{"compound": "amorphous HfO2 with 6.7 OH per nm², carrying the product of O-H* + MoOF4 → O-MoOF3* + HF", "system": "reaction MoOF3* + H2 → MoHOF2* + HF, 1.19 nm² cell", "method": "rev-vdW-DF2//r2SCAN+rVV10", "remark": "not checked against measurements; one patch of a glass that a learned potential made; the precursor's own reaction is doubtful", "ΔE_r for forming the adsorbed products from the non-interacting reactants [eV]": 0.88, "ΔE, separated reactants → separated products [eV]": 1.35, "reaction energy for desorption of the gaseous product [eV]": 0.47}
{"compound": "model ruthenium native oxide, disordered RuO2 on Ru(0001), OH density 3.8 per nm²", "system": "reaction O-H* + HfCp(OMe)3 → O-Hf(OMe)3* + CpH (HfCp(OMe)3 = (cyclopentadienyl)trimethoxohafnium), surface cell area 1.57 nm²", "method": "optB88-vdW//r2SCAN+rVV10", "remark": "not checked against measurements; its electronic state is in doubt; one patch of a glass that a learned potential made; other bonds change too", "ΔE, separated reactants → separated products [eV]": -0.25, "reaction energy for desorption of the gaseous product [eV]": 0.92}
{"compound": "bare TiN(100) slab", "system": "reaction Ru(chd)(CO)3 → Ru(chd)(CO)2* + CO* (Ru(chd)(CO)3 = tricarbonyl(1,3-cyclohexadiene)ruthenium) at a full inhibitor layer of aniline (bound by aniline → C6H6N* + ½ H2; 4.5 per nm²), less one molecule per cell,, surface cell area 1.78 nm²", "method": "optB88-vdW//r2SCAN+rVV10", "remark": "not checked against measurements", "ΔE_r for forming the adsorbed products from the non-interacting reactants [eV]": 0.00}
{"compound": "methylated amorphous SiO2 with 2.8 Si-CH3/nm² and 1.4 OH/nm² (model of SiOCH)", "system": "reaction C2H3O2* + HCl → AcOH + Cl* at a full inhibitor layer of acetic acid (bound by AcOH + OH* → C2H3O2* + H2O; 0.7 per nm²), surface cell area 1.45 nm²", "method": "rev-vdW-DF2//r2SCAN+rVV10", "remark": "r2SCAN+rVV10 missed its lab check on layers' densities and losses; one patch of a glass that a learned potential made; the slab may have a lower form", "ΔE_r for forming the adsorbed products from the non-interacting reactants [eV]": -0.32, "ΔE, separated reactants → separated products [eV]": 0.02, "reaction energy for desorption of the gaseous product [eV]": 0.34}
{"compound": "bare Ru(0001)", "system": "reaction Al(iBu)3 → Al(iBu)2* + iBu* (Al(iBu)3 = triisobutylaluminium) at a full inhibitor layer of aniline (bound by aniline → C6H6N* + ½ H2; 1.9 per nm²), less one molecule per cell,, 1.57 nm² cell", "method": "rev-vdW-DF2//r2SCAN+rVV10", "remark": "not checked against measurements", "ΔE_r for forming the adsorbed products from the non-interacting reactants [eV]": -2.41}
{"compound": "amorphous Si3N4 with surface densities of 4.3 NH2 and 4.3 NH per nm²", "system": "reaction N-H* + Ru(tmm)(CO)3 → N-Ru(CO)3(tmm·H)* (Ru(tmm)(CO)3 = tricarbonyl(trimethylenemethane)ruthenium) at a full inhibitor layer of 1,2-ethanedithiol (bound by ethanedithiol + NH2* → C2H5S2* + NH3; 3.4 per nm²), less one molecule per cell,, surface cell area 1.16 nm²", "method": "HSE06-D3(BJ)//r2SCAN+rVV10", "remark": "not checked against measurements; its edge-sharing tetrahedra may be unusually reactive; one patch of a glass that a learned potential made; the reference layer relaxed to a lower form; the slab has a lower form", "ΔE_r for forming the adsorbed products from the non-interacting reactants [eV]": 0.29}
{"compound": "O-precovered W(110) (θ = 0.5 ML, threefold hollows, 2×1 structure)", "system": "reaction Hf(NMe2)4 → Hf(NMe2)3* + NMe2* (Hf(NMe2)4 = tetrakis(dimethylamido)hafnium) at a full inhibitor layer of aniline (bound by aniline → C6H6N* + ½ H2; 3.5 per nm²), surface cell area 1.70 nm²", "method": "r2SCAN+rVV10", "remark": "not checked against measurements; the inhibitors move aside, over an unknown barrier", "ΔE_r for forming the adsorbed products from the non-interacting reactants [eV]": 0.45}
{"compound": "bare molybdenum(110)", "system": "reaction C4H9S* + H2 → BuSH + H* at a full inhibitor layer of butanethiol (bound by BuSH → C4H9S* + ½ H2; 5.9 per nm²), surface cell area 1.54 nm²", "method": "rev-vdW-DF2//r2SCAN+rVV10", "remark": "r2SCAN+rVV10 missed its lab check on layers' densities and losses", "ΔE, separated reactants → separated products [eV]": 1.78}
{"compound": "hydroxylated monoclinic ZrO2(-111), with 4.5 bridging OH per nm², carrying the product of O-H* + Ru(PhEt)(Et-chd) → O-Ru(PhEt)(Et-chd·H)*", "system": "reaction Ru(PhEt)(Et-chd·H)* + H2 → RuH(PhEt)(Et-chd·H)* + H* (with that H on an atom that held the fragment), 1.33 nm² cell", "method": "r2SCAN+rVV10", "remark": "not checked against measurements; the reference surface relaxed to a lower form; the surface rearranged as it relaxed", "reaction energy from the separated reactants to the adsorbed products, with the surface annealed [eV]": -0.35}
{"compound": "(0001)-oriented 4H-SiC whose topmost Si atoms each carry one chemisorbed H", "system": "reaction Mo(PhEt)2 → Mo(PhEt)* + PhEt (Mo(PhEt)2 = bis(ethylbenzene)molybdenum), surface cell area 0.98 nm²", "method": "optB88-vdW//r2SCAN+rVV10", "remark": "not checked against measurements; a structure isn't fully relaxed; on the hexagonally stacked one of this polytype's two terraces; the gaseous product is hardly bound there", "ΔE_r for forming the adsorbed products from the non-interacting reactants [eV]": 0.80}
{"compound": "bare Co(0001)", "system": "reaction Mo(cht)(CO)3 → Mo(cht)(CO)2* + CO* (Mo(cht)(CO)3 = tricarbonyl(cycloheptatriene)molybdenum), 0.84 nm² cell", "method": "r2SCAN+rVV10", "remark": "not checked against measurements", "reaction energy from the separated reactants to the adsorbed products, with the surface annealed [eV]": -3.46}
{"compound": "bare copper(111)", "system": "reaction Ru(EtCp)2 → C14H17Ru* + H* (by C-H scission; Ru(EtCp)2 = bis(ethylcyclopentadienyl)ruthenium) at a full inhibitor layer of (dimethylamino)dimethyl(octyl)silane (bound by SiMe2(nOct)(NMe2) → SiC12H28N* + ½ H2; 1.3 per nm²), surface cell area 1.48 nm²", "method": "optB88-vdW//r2SCAN+rVV10", "remark": "not checked against measurements; the inhibitors move aside, over an unknown barrier", "ΔE_r for forming the adsorbed products from the non-interacting reactants [eV]": 0.03}
{"compound": "amorphous MoO3 with 4.1 OH per nm² (a model of molybdenum's native oxide), carrying the product of Ru(PhEt)(Et-chd) → Ru(PhEt)* + Et-chd", "system": "reaction Ru(PhEt)* + H2 → RuH(PhEt·H)*, 1.46 nm² cell", "method": "r2SCAN+rVV10", "remark": "not checked against measurements; one patch of a glass that a learned potential made; the precursor's own reaction is doubtful", "ΔE_r for forming the adsorbed products from the non-interacting reactants [eV]": -0.04}
{"compound": "amorphous Ta2O5 with 4.7 OH per nm²", "system": "reaction Mo(MeCp)(CO)2(NO) → Mo(CO)2(NO)* + MeCp* (Mo(MeCp)(CO)2(NO) = dicarbonyl(methylcyclopentadienyl)(nitrosyl)molybdenum), 1.27 nm² cell", "method": "ωB97M-V//r2SCAN+rVV10", "remark": "not checked against measurements; one patch of a glass that a learned potential made; the slab has a lower form", "reaction energy from the separated reactants to the adsorbed products, with the surface annealed [eV]": -0.32}
{"compound": "Si(100)-(2×1), with one H on each dimer atom, carrying the product of Si-H* + Ru(cymene)(chd) → Si-Ru(cymene)(chd·H)*", "system": "reaction Ru(cymene)(chd·H)* + H2 → Ru(chd·H)(H2)* + cymene (with further changes of bonds), surface cell area 1.18 nm²", "method": "HSE06-D3(BJ)//r2SCAN+rVV10", "remark": "not checked against measurements; other bonds change too; the gaseous product is hardly bound there; the precursor's own reaction is doubtful", "ΔE_r for forming the adsorbed products from the non-interacting reactants [eV]": 0.23}
{"compound": "wurtzite-type CoO(0001) surface with a bridging OH coverage of 5.7 nm⁻² (model of the native oxide of Co)", "system": "reaction O-H* + Mo(C6H6)2 → O-Mo(C6H6)(C6H6·H)*, surface cell area 1.40 nm²", "method": "rev-vdW-DF2//r2SCAN+rVV10", "remark": "not checked against measurements; a structure isn't fully relaxed; this method nearly closes the oxide's gap", "reaction energy from the separated reactants to the adsorbed products, with the surface annealed [eV]": -0.07}